ZrCo3B2 in P6/mmm by DFT (r2SCAN) → modulus of elasticity in shear 145 GPa, elastic modulus 367 GPa
Rb2NaRhF6 in Fm-3m by DFT (PBE) → modulus of elasticity in shear 21.3 GPa, elastic modulus 54 GPa
BaDy2NiO5 in Immm by DFT (PBE) → modulus of elasticity in shear 67 GPa, elastic modulus 172 GPa
sodium perrhenate (NaReO4) in P-43m by DFT (PBE) → modulus of elasticity in shear 7.7 GPa, elastic modulus 21 GPa
RbK3Pt2C4 in P-3m1 by r²SCAN+rVV10 → modulus of elasticity in shear 20 GPa, elastic modulus 51 GPa
EuIr4In2Ge4 in I-42m by DFT (r2SCAN) → modulus of elasticity in shear 82 GPa, elastic modulus 208 GPa
PtCu2Te in I-4 by DFT (r2SCAN) → modulus of elasticity in shear 17 GPa, elastic modulus 49 GPa
TbRhIn in P-62m by DFT (PBE) → modulus of elasticity in shear 31 GPa, elastic modulus 84 GPa
GdNi2Be3 in P6/mmm by DFT (r2SCAN) → modulus of elasticity in shear 60.4 GPa, elastic modulus 156 GPa
mercurous oxide (Hg2O) in P3121 by r²SCAN+rVV10 → modulus of elasticity in shear 14 GPa, elastic modulus 38 GPa
Tl4BaSnTe4 in R-3m by r²SCAN+rVV10 → modulus of elasticity in shear 16 GPa, elastic modulus 40 GPa
SrCaSn in Pnma by DFT (r2SCAN) → modulus of elasticity in shear 21.7 GPa, elastic modulus 53 GPa